Simulation summary

With GGA-PBEsol, we obtain for a neutral S vacancy in Ba3InS4Cl (space group I4/mcm) (cell size N_atoms = 36) a calculated widest gap near the Fermi level of 2.044 eV and a calculated gap between filled and empty levels of 2.044 eV.
With GGA-PBEsol, we obtain for a MoCoNi2(100) slab (space group I4/mmm) (d_slab = 3.5 Å) a surface energy of 2.96 J/m².
Calculations on Hf6Zn7 (space group R-3m) with SevenNet-0 (machine-learned potential) yield a lowest optical phonon at the zone centre (negative if imaginary) of 50.39 cm⁻¹.
With HSE06 hybrid DFT, we obtain for an In atom occupying an Au lattice site in Au4Ag (space group C2/m) (1 out of 24) a density of states within about 0.4 eV of the Fermi level of 0.233 states/eV per atom.
With r²SCAN+rVV10, we obtain for Zn substituting for W in BaWO4 (space group C2/c) (1 in 4) (remark: doubtful: it includes the strain energy of another functional's geometry) a substitution energy of 11.86 eV.
With GGA-PBEsol, we obtain for PtNi4CuAl6 (space group P4mm) a density of states within about 0.4 eV of the Fermi level of 0.348 states/eV per atom.
Calculations on a Sr2YSbO6(010) slab (space group P2_1/c) (d_slab = 5.9 Å) with HISS+SOC yield an ionization potential of 6.37 eV.
Calculations on a Pb atom occupying a Ga lattice site in Sc4Ru2NiGa (space group R-3m) (1 out of 4) with GGA-PBEsol yield a density of states within about 0.4 eV of the Fermi level of 0.560 states/eV per atom.